DFT results

MgCd3SSe3 (space group Cm, #8)
functional: HSE06 hybrid DFT
lattice constant a: 15.73 Å
lattice constant b: 4.276 Å
lattice constant c: 7.382 Å
density: 4.774 g/cm³
mean distance to the nearest neighbour: 2.570 Å
β of the conventional cell: 117.9 °

Fe4Co (space group P-3m1, #164)
functional: r2SCAN meta-GGA
lattice constant a: 2.432 Å
lattice constant c: 19.28 Å

Ag2ZnI4 (silver zinc iodide) (space group Pmn2_1, #31)
functional: HSE06 hybrid DFT
lattice constant a: 9.278 Å
lattice constant b: 7.747 Å
lattice constant c: 7.404 Å

Ti4O5 (space group I4/m, #87), vanadium substituting for Ti, substituted fraction x = 1/16
functional: r2SCAN meta-GGA
lattice constant a: 6.625 Å
lattice constant c: 4.120 Å
mean distance from the doped site to its 6 nearest neighbours: 2.082 Å
change in volume per atom: 0.311 %

Ga4GeSb2Te (space group I-42m, #121), Bi(Sb) defect, substituted fraction x = 1/10
functional: r2SCAN meta-GGA
lattice constant a: 6.058 Å
lattice constant c: 12.13 Å
mean distance from the doped site to its 4 nearest neighbours: 2.708 Å
change in volume per atom: 0.532 %

VRu4Ge3 (space group I4/mmm, #139)
functional: r2SCAN meta-GGA
lattice constant a: 4.239 Å
lattice constant c: 12.05 Å

fergusonite lanthanum orthoniobate, Ba(La) defect, substituted fraction x = 1/4
functional: GGA-PBEsol
lattice constant a: 7.955 Å
lattice constant b: 11.54 Å
lattice constant c: 5.665 Å
mean distance from the doped site to its 8 nearest neighbours: 2.657 Å

CaAgF4 (space group I4/mcm, #140), Cl(F) defect, substituted fraction x = 1/16
functional: r2SCAN meta-GGA
lattice constant a: 5.599 Å
lattice constant c: 11.02 Å
mean distance from the doped site to its 3 nearest neighbours: 2.568 Å
change in volume per atom: 4.609 %

PbB2ZrO6 (space group R-3, #148), Ga(Pb) defect, substituted fraction x = 1/7
functional: r2SCAN meta-GGA
lattice constant a: 5.055 Å
lattice constant c: 16.54 Å
mean distance from the doped site to its 6 nearest neighbours: 2.444 Å
change in volume per atom: -1.748 %

NiMn2Te4 (space group I4_1/amd, #141)
functional: GGA-PBEsol
lattice constant a: 7.594 Å
lattice constant c: 10.72 Å

Zr2TaTe6 (space group C2/m, #12)
functional: r²SCAN+D3(BJ)
lattice constant a: 15.14 Å
lattice constant b: 3.868 Å
lattice constant c: 9.533 Å
density: 7.095 g/cm³
mean distance to the nearest neighbour: 2.847 Å
β of the conventional cell: 108.8 °

NbMnRu2 (space group C2/m, #12)
functional: GGA-PBEsol
lattice constant a: 5.983 Å
lattice constant b: 5.981 Å
lattice constant c: 3.183 Å
density: 10.21 g/cm³
mean distance to the nearest neighbour: 2.647 Å
mean distance from Nb to its 8 nearest neighbours: 2.647 Å